Compound & Space group & Functional & Excess of the least direct gap over the band gap by HSE06 with spin-orbit coupling [eV] & Narrowing of HSE06's band gap by spin-orbit coupling [eV] \\
\hline
monoclinic AgBi$_{2}$S$_{3}$Br & P2$_{1}$/m, #11 & HSE06 with spin-orbit coupling & 0.25 & 0.65 \\
tetragonal ZnGa$_{2}$SiP$_{4}$ & I$\bar{4}$2m, #121 & HSE06 with spin-orbit coupling & 0.00 & 0.02 \\
monoclinic K$_{2}$SeS$_{4}$ & C2/m, #12 & HSE06 with spin-orbit coupling & 0.23 & 0.01 \\
Ag2ZnTiS4 & I-4 & HSE06 with spin-orbit coupling & 0.46 & 0.01 \\
Li2AuAlP2 & Ibam & HSE06 with spin-orbit coupling & 0.22 & 0.00 \\
tetragonal Ag$_{2}$ZnI$_{4}$ (silver zinc iodide) & I$\bar{4}$, #82 & HSE06 with spin-orbit coupling & 0.00 & 0.32 \\
monoclinic AgSb$_{2}$Se$_{3}$Cl & P2$_{1}$/m, #11 & HSE06 with spin-orbit coupling & 0.39 & 0.05 \\
monoclinic CaPd$_{2}$I$_{6}$ & C2/m, #12 & HSE06 with spin-orbit coupling & 0.22 & 0.06 \\